Simulation summary

Compound	System	Method	Remark	Result
SiO₂/Si(110) interface	O atom (bonded to 2 Si at 1.58 to 1.66 Å with an angle of 137°; 1.6 Å from the defect's centre; 1.8 Å into the amorphous SiO2 from the interface) at a Si dangling bond (backed by two O and one Si) (charge +1; 1.0 Å into the amorphous SiO2 from the interface) in a stack	HSE06 ΔSCF	atoms' shifts narrowly missed their lab check; one small model of the interface	E_B − ⟨E_B⟩ for O 1s (average taken inside the amorphous SiO₂ without the defect) 0.62 eV
m-phase HfO₂(001) contacted on both sides by Ti₃AlC(001)	O atom (bonded to 3 Hf at 1.99 to 2.12 Å; 3.0 Å from the defect's centre; 4.3 Å into the monoclinic HfO2(001) from the electrode's outer plane) at Al on Hf's site (2.8 Å into the monoclinic HfO2(001) from the electrode's outer plane) in a stack	r2SCAN ΔSCF	atoms' shifts narrowly missed their lab check; one small model of the interface; the stack's own moments are left out	E_B(O 1s, with defect) − E_B(O 1s, same atom without defect) -0.65 eV
clean Ir(111) surface	O atom (bonded to C and Si, and to Ir of the surface; one of 2 alike) of intact adsorbed Si(OEt)4, 0.98 nm⁻² coverage	PBEsol ΔSCF on r2SCAN+rVV10 geometries	not checked against measurements	core-level O 1s binding-energy shift (relative to O bonded to C and Si in gaseous Si(OEt)4, after adding the adsorbate-free surface's work function) 0.25 eV
InGaZnO₄ in the amorphous phase	O atom (of a hydroxyl; neighbours Zn at 2.03 Å (which has 4 O), In at 2.19 Å (5 O), Zn at 2.42 Å (5 O); H at 0.977 Å; 0.98 Å from the defect) at interstitial H (charge +1; as a hydroxyl; nearest metals Ga at 2.3 Å, Zn at 2.5 Å, Zn at 2.5 Å, In at 2.6 Å and Zn at 2.7 Å)	r2SCAN ΔSCF	a learned potential made the glass; without the cell's charged background, about 0.2 eV higher per unit of positive charge	ΔE_B(O 1s) with respect to the pristine-film O average 1.42 eV